First-principles data

atomic I adsorbed on α-cristobalite SiO2(101) with 4.9 single silanols per nm², adsorbate density 0.61 nm^-2 by HSE06-D3//r2SCAN+rVV10 (remark: the same calculation in r2SCAN+rVV10 missed its lab check) => adsorption energy (negative if bound) -0.39 eV, adsorption energy (against half a free I2 molecule) 0.67 eV